DFT results

When a Zn atom (neighbours O at 1.90, 1.98 and 2.00 Å; nearest metal Zn at 2.80 Å; 1.91 Å from the defect) at an O vacancy (charge +1; the missing O was bonded to 1 In and 2 Zn; nearest metals Zn at 1.7 Å, Zn at 1.9 Å, In at 2.4 Å, In at 3.4 Å and Zn at 3.6 Å) in amorphous In-Zn-O with In:Zn = 1:1 is calculated with HSE06 on r2SCAN geometries (remark: a learned potential made the glass; it may ionize in a larger cell; this form is never the stable one in HSE06), the net s spin on the atom (in its PAW sphere) is 0.042 electrons, the net p spin on the atom (in its PAW sphere) is 0.047 electrons and the net d spin on the atom (in its PAW sphere) is 0.007 electrons.
When an isolated slab of 4 cation layers cleaved from bulk brookite TiO₂ parallel to (111) (indexed with a = 9.2 Å, b = 5.4 Å, c = 5.1 Å, no adsorbates) is calculated with r2SCAN+rVV10 (remark: this method missed its lab check), the change from the bulk in the spacing between cation layers 1 and 2 (counted from the surface, mean of both faces) is -0.3 % and the change from the bulk in the spacing between cation layers 2 and 3 (counted from the surface, mean of both faces) is 0.6 %.
We ran CCSD(T)//ωB97X-D3(BJ) on the I-loss channel forming ZrI₃⁻ in DEA to gaseous ZrI₄ (remark: not checked against measurements; a ground state's spin is unsure) and found that its thermochemical threshold energy at 0 K is 1.60 eV.
We ran HSE06-D3(BJ)//r2SCAN+rVV10 on the etch step (*Si)(*SiH)2SiF + HF(g) + HF(g) → (*Si)(*SiH)SiF2 + *SiH2 + HF(g) (HF breaking the Si-Si chain bond, with a second HF as the proton's relay) on Si(110), with one H on each top Si atom (1.25 nm² cell) (remark: its k-points omit Γ, so the gap may be too wide) and found that its calculated gap of the thin slab with its surface states (before the step) is 2.51 eV, its highest occupied level of the slab (before the step, relative to vacuum) is -5.69 eV, its lowest unoccupied level of the slab (before the step, relative to vacuum) is -3.18 eV, its calculated gap of the thin slab with its surface states (at the transition state) is 2.26 eV, its calculated gap of the thin slab with its surface states (after the step, with any gaseous product gone) is 2.49 eV and its highest occupied level of the slab (after the step, with any gaseous product gone, relative to vacuum) is -5.75 eV.
When the reaction Co* + SiCl4(g) → [1 Si in Co's place, with 2 Cl adsorbed]* + CoCl2(g) at a top Co atom (originally bonded to 5 O) on clean (100) surface of CoO (simulation cell with a 1.42 nm² cross-section parallel to the surface) is calculated with RPBE//r2SCAN+rVV10 (remark: not checked against measurements), the reaction energy of the conversion is -1.59 eV.
We ran B3LYP-D4/C-PCM with 12 explicit outer waters on aqueous [CoF5(H2O)]²⁻ (octahedral, singlet) (remark: a species may have a lower form) and found that its mean bond length from Co to F is 1.866 Å, its mean bond length from Co to water is 1.930 Å, its number of hydrogen bonds donated to the outer waters is 2 and its number of hydrogen bonds accepted from the outer waters is 8.
When a free-standing Hf₀.₅Zr₀.₅O₂ slab (parent phase: polar orthorhombic Pca21, orientation: (011), cation layers: 8) (polar axis: c, cation order: alternating Hf/Zr planes, cell: 1×2 (75 Å²), positive face: 1 F⁻ added per cell, negative face: 1 O replaced with F per cell) is calculated with r2SCAN+rVV10 (remark: not checked against measurements), the mean bond length in cation layer 1 (counted from the polarization's positive face) is 2.098 Å, the mean bond length in cation layer 2 (counted from the polarization's positive face) is 2.141 Å, the mean bond length in cation layer 3 (counted from the polarization's positive face) is 2.122 Å, the mean bond length in cation layer 4 (counted from the polarization's positive face) is 2.133 Å, the mean bond length in cation layer 5 (counted from the polarization's positive face) is 2.124 Å and the mean bond length in cation layer 6 (counted from the polarization's positive face) is 2.125 Å.
We ran r2SCAN on HSE06 geometries on the Va_Hf defect in zircon-type HfSiO₄ (charge +2, spin 1, about C2 symmetry, nucleus: Si with 4 O at 1.60 to 1.70 Å, 1.7 Å from the atom with the most spin, mean of 2 alike) (remark: the state is in doubt; the isotropic part lacks core polarization) and found that its isotropic ²⁹Si hyperfine coupling a is 16.5 MHz and its axial ²⁹Si hyperfine coupling b (A∥ = a + 2b) is -0.48 MHz.
When the gas-phase reaction Ca(OiPr)2 → CaH(OiPr) + Me2CO is calculated with transition-state theory on PBE0-D3(BJ)//ωB97M-V (remark: not checked against measurements; the saddle lies below the separated products), the log10 of the high-pressure rate constant in s⁻¹ (200 °C) is -4.3, the log10 of the high-pressure rate constant in s⁻¹ (300 °C) is -0.2 and the log10 of the high-pressure rate constant in s⁻¹ (400 °C) is 2.7.
When near-interfacial V_O defect with one H atom added, a-Al₂O₃ on a-InGa₃Zn₂O₈ (at a depth of 5.2 Å in amorphous Al₂O₃ from interface 1) is calculated with HSE (remark: one site in one model), the net spin moment (charge state +1) is 0.00 μB, the length of the H atom's shortest bond, to Al (charge state +1) is 1.673 Å and the intrinsic atomic orbital (IAO) charge of the H atom (charge state +1) is -0.24 e.
When polar orthorhombic (Pca21) Hf₀.₅Zr₀.₅O₂ with Lu on 6.25% of the cation sites and compensating vacancies on 1.56% of the O sites (coherently strained (111) film, -2% biaxial, disorder represented by one Hf₁₅Zr₁₅Lu₂O₆₃ quasirandom cell, single ferroelectric domain, 1-axis long, 3-axis parallel to the fluorite-referenced polarization) is calculated with r²SCAN (remark: not checked against measurements), the elastic constant C44 is 87 GPa, the elastic constant C55 is 86 GPa and the elastic constant C66 is 123 GPa.
When the reaction [C2H5O]* + HfCl4 → Cl* + [C2H5O]HfCl3 at a full inhibitor layer of ethanol (bound by EtOH + OH* → C2H5O* + H2O; 4.7 per nm²), less one molecule per cell, on a-Ta₂O₅ with an OH site density of 4.7 sites/nm² (10 Pa gas pressure, 1.27 nm² cell) is calculated with transition-state theory on ωB97M-V//r2SCAN+rVV10 (remark: not checked against measurements; an upper limit; one patch of a glass that a learned potential made; the slab has a lower form; with estimated vibrations), the log10 of the net rate per site in s⁻¹, ignoring competing reactions (150 °C) is 4.2, the log10 of the net rate per site in s⁻¹, ignoring competing reactions (250 °C) is 4.1 and the log10 of the net rate per site in s⁻¹, ignoring competing reactions (350 °C) is 4.0.
When the reaction B-O + NH3 → B-NH2 + H-O of one molecule with one B-O bond in Si₂₈B₆P₄O₇₅ glass (a borophosphosilicate with Si, B and P in the atomic proportions 14:3:2) (at one 1.38 Å bond chosen for a low-energy saddle point, where the B under attack has 3 O neighbours and the leaving O has 1 B and 1 P, its other bond lying at 140° to this one) is calculated with rev-vdW-DF2 on r2SCAN+rVV10 geometries (remark: not checked against measurements; the glass is a bond-switching model), the energy of the molecule beside the bond before it reacts (relative to the free gas and the empty glass) is -0.93 eV.
We ran PW6B95-D3(BJ)//ωB97X-D3(BJ) on gaseous Ni(tmeda)(SiH3)Cl (tmeda: tetramethylethylenediamine) and found that its energy of the triplet relative to the singlet is 8.4 kJ/mol.
We ran rev-vdW-DF2 on Ir(CH2CHCCH2)Cp adsorbed on Ir(211) and found that its shortest bond from adsorbate Ir to surface Ir is 2.63 Å, its shortest bond from adsorbate C to surface Ir is 2.03 Å, its longest C-C bond length within the adsorbate is 1.49 Å and its longest Ir-C bond length within the adsorbate is 2.23 Å.
When heavily Al-doped Si₃Ge (P-4m2) with 6.25% substitution on the Ge sublattice (7.5×10²⁰ cm⁻³) (chemically ordered alloy, periodic neutral impurities, r2SCAN lattice of the undoped host, spin-orbit coupling neglected) is calculated with TASK on r2SCAN geometries (remark: the same calculation in HSE06 missed its lab check), the optical effective mass (undoped host with as many holes in rigid bands) is 0.315 m_e and the unscreened plasma energy (undoped host with as many holes in rigid bands) is 1.82 eV.
When the aqueous reaction H2O + H8OSi4 (SMILES O[SiH]1[SiH2][SiH2][SiH2]1) → SiH(OH)2(SiH2SiH2SiH3) (undissociated molecules at 1 mol/L in pure water, no explicit solvent) is calculated with r2SCAN-D4/SMD//B3LYP-D4 (remark: checked against only a few measurements), the Gibbs energy of reaction at 25 °C is -122.5 kJ/mol.
When BBr on the (110) surface of molybdenum is calculated with rev-vdW-DF2, the net Bader charge on the adsorbate is -0.72 e, the work function change on adsorption (one adsorbate per 1.12 nm²) is -0.03 eV and the highest harmonic wavenumber of the adsorbate is 728 cm-1.
We ran ωB97X-V on gaseous Ru(PhEt) (PhEt: ethylbenzene) and found that its dipole moment is 0.59 D.
We ran DFT-LDA on wz-AlN:Mg,Sn with 16.7% Mg and 16.7% Sn as percentages of all cation sites (no applied stress, one SQS realization with cell contents Al₃₂Mg₈Sn₈N₄₈, uniformly poled (one domain)) (remark: not checked against measurements) and found that its piezoelectric constant e33 is 1.65 C/m², its piezoelectric constant e31 is -0.69 C/m², its piezoelectric constant e15 is -0.41 C/m² and its piezoelectric constant e31,f of a clamped film is -1.26 C/m².
When the aqueous conversion of [WO2(O2)(OH)]⁻ (roughly trigonal bipyramidal, singlet, ligand bound by 2 O) to [WO2(O2)(OH)(H2O)]⁻ (octahedral, singlet, ligand bound by 2 O) (balanced by liquid water; ligand, in any protonation state: peroxide) is calculated with LC-ωPBE-D3(BJ)/SMD//B3LYP-D4 with no outer waters (remark: not checked against measurements), the standard Gibbs energy change at 25 °C is 24.1 kJ/mol.
We ran LAK on r2SCAN geometries on a Zn atom (bonded to 4 O; to 5 O without the defect; 3.74 Å from the defect) at an O vacancy holding one H (charge -1; as H on metal; the missing O was bonded to 2 In, 1 Ga and 1 Zn; nearest metals In at 1.6 Å, In at 2.0 Å, Zn at 2.2 Å, Ga at 3.3 Å and Ga at 3.4 Å) in a-InGaZnO₄ (remark: such values missed their lab check; a learned potential made the glass; metals trap two of the electrons, and in HSE06 such forms are almost never as stable as charge +1; the sign means little, as η is near 1) and found that its quadrupole coupling C_Q of ⁶⁷Zn is 18.4 MHz.
We ran RPBE//rev-vdW-DF2 on Rh(CH₂CHCH₂)(a) → Rh(CH₂CHCH)(a) + H(a) on RhAl(110)-Al/Rh (remark: this method puts whole depositions too far uphill) and found that its reaction energy (each species adsorbed separately) is 0.54 eV.
When the gas-phase dissociation ZnEt(NHMe) → Zn(NHMe) + C2H5 is calculated with r2SCAN-D4//ωB97X-D3(BJ) (remark: not checked against measurements), the bond dissociation energy at 0 K is 2.72 eV.
When the ligand transfer O* + SF4 → O-SF3* + F*, which hands F to a top W atom (originally bonded to 5 O) on WO₃(001) (monoclinic phase, bare surface) (simulation cell with a 1.08 nm² cross-section parallel to the surface) is calculated with r2SCAN+rVV10 (remark: not checked against measurements), the adsorption energy before reaction (negative if bound) is -1.02 eV, the reaction energy (from the separated reactants to the product) is -0.39 eV and the reaction energy (from the separated reactants to the product, at the best site found) is -0.46 eV.
When SiHN(C(CH₃)(NCH₃))(CH₃)(ads) on Cu(111) is calculated with rev-vdW-DF2, the net Bader charge on the adsorbate is 0.08 e, the work function change on adsorption (one adsorbate per 0.9 nm²) is -1.44 eV and the highest harmonic wavenumber of the adsorbate is 3073 cm-1.
When the Cuᵢ defect in ZnO (charge state +1) is calculated with GGA-PBEsol, the distance from Cu to O (the nearest O) is 1.80 Å, the stretching force constant between Cu and O (the nearest O) is 16.3 eV/Å², the distance from Cu to O (the 2nd nearest O) is 1.84 Å, the stretching force constant between Cu and O (the 2nd nearest O) is 12.9 eV/Å², the distance from Cu to Zn (the nearest Zn) is 2.28 Å and the stretching force constant between Cu and Zn (the nearest Zn) is 7.1 eV/Å².
We ran r2SCAN on r2SCAN+rVV10 geometries on 2H-phase MoTe₂ (P63/mmc) with 12.5% substitution of Nb for Mo (dopant density 1.6×10²¹ cm⁻³) (non-SOC calculation, bulk layered phase, ordered array of charge-neutral dopants, undoped lattice constants from r2SCAN+rVV10) (remark: the same calculation in HSE06 missed its lab check) and found that its calculated change in the band gap (undoped host with as many holes in jellium) is 0.011 eV.
When a free-standing (101) film of 12 cation layers cut from polar orthorhombic (Pca21) HfO2 (polar axis c, with 3 H2O taken up on each face and 1 × (H⁺ taken off on the positive face and H⁺ added on the negative face) per 36 Å² cell) is calculated with r2SCAN+rVV10 (remark: not checked against measurements), the mean bond length of O bound to 3 cations (at the polarization's positive face) is 2.08 Å, the mean Bader charge of O bound to 3 cations (at the polarization's positive face) is -1.32 e, the mean bond length of OH bound to 1 cation (at the polarization's positive face) is 1.99 Å, the mean Bader charge of OH bound to 1 cation (at the polarization's positive face) is -0.67 e, the mean bond length of OH bound to 2 cations (at the polarization's positive face) is 2.18 Å and the mean Bader charge of OH bound to 2 cations (at the polarization's positive face) is -0.69 e.
We ran GGA-PBEsol on S substituting for Si at the coincidence interface of C54 TiSi2(001) with bcc Ta(110) (one solute atom every 1.18 nm², tantalum strained 1.6% and 0.2% to fit a 6:15 ratio of surface cells at 10.7° rotation, in the setting with a shortest and c longest) (remark: not checked against measurements; an idealized interface, with no sites tried inside the Ta) and found that its segregation energy from a substitutional site in bulk TiSi2 (negative if bound) (most stable site) is -0.59 eV.
We ran HSE06 on r2SCAN geometries on an In atom (bonded to 4 O; 3.72 Å from the defect) at interstitial H (charge -1; as H on metal; nearest metals In at 1.9 Å, In at 2.0 Å, In at 3.2 Å, In at 3.4 Å and In at 3.5 Å) in amorphous In-Ga-O with In:Ga = 3:1 (remark: such values missed their lab check, which had only other elements; a learned potential made the glass; usually not the lowest form at this charge) and found that its quadrupole coupling C_Q of ¹¹⁵In is -367 MHz.
We ran RPBE//rev-vdW-DF2 on the conversion of adsorbed AlH₃Cl and adsorbed TaCl₄ into adsorbed TaHCl₄ and adsorbed AlH₂Cl on Al-terminated Al₃Ta(110) (remark: the program warned about an electronic state; a lower path, on which other bonds change too, may exist) and found that its activation barrier from the separately adsorbed reactants is 1.05 eV.